| Formula | Theory | Remark | Static dielectric constant |
|---|---|---|---|
| glassy Al23.4Hf10.2Sr5.5O60.9 | r2SCAN | a learned potential made the glass | 10.830 |
| a-Al0.74Sr0.26O1.37 | r2SCAN | a learned potential made the glass | 9.641 |
| glassy SiC0.339N0.446 (density 2.555 g/cm³) | r2SCAN | a learned potential made the glass | 12.580 |
| glassy Al27.9B8.5Li2Si2O59.6 | r2SCAN | a learned potential made the glass | 7.308 |